DFT results

Calculations on LiBaB3S6 (Cc) with HSE yield an optical dielectric constant of 3.86, a refractive index of 1.96, an optical anisotropy Δn of 0.352, a sub-bandgap reflectance of 0.106 and a high-frequency polarizability α∞ of 28.9 Å³ per formula unit.